Simulation summary

FeRhO4 in Imm2 was studied in r²SCAN, where its magnetic moment equals 0.14 μB/atom.
Within r2SCAN+SOC, Ba3C in Cmme (remark: doubtful: it includes the strain energy of another functional's geometry) is found to have a ΔH_f of 0.47 eV atom⁻¹.
Within PBEsol+SOC, PuSe2 in P4/nmm (+1.5% biaxial strain in the (001) plane) is found to have a density of states N(E) averaged over approximately E_F ± 0.2 eV of 1.988 states/eV per atom, a largest atomic spin magnetic moment of 4.648 μB and a maximum absolute m_orb over all atomic sites of 2.511 μB.
Within HSEsol+SOC, NbPdSi in Pnma (+1.2% biaxial strain in the (010) plane) is found to have a density of states N(E) averaged over approximately E_F ± 0.4 eV of 0.430 states/eV per atom.
MnFe6Co in P4/mmm (-0.75% uniaxial strain along [001]) was studied in GGA-PBEsol, where its cell parameter a equals 3.950 angstrom, its lattice parameter c equals 5.543 angstrom, its mass density equals 8.621 g/cm3, its average nearest-neighbour interatomic distance equals 2.410 angstrom, its minimum first-shell distance around Co equals 2.418 angstrom and its longest Co–neighbour distance in the first coordination sphere equals 2.418 angstrom.
PdAl in Cmcm was studied in DFT-LDA, where its density of states N(E) averaged over approximately E_F ± 0.2 eV equals 0.374 states/eV per atom and its avg. Fermi velocity v_F equals 7.823 10⁵ m/s.
Within SCAN+rVV10, Cs3In3As2 in R-3m (on the lattice of Cs3In3P2) (remark: doubtful: the average over energy may be far from the value at the Fermi level itself, and can even change the other way) is found to have a density of states N(E) averaged over approximately E_F ± 0.2 eV of 1.079 states/eV per atom.
Within HSE, Zr4N2O5 in I4cm (-1% biaxial strain in the (110) plane) is found to have a calculated bandgap of 3.59 eV.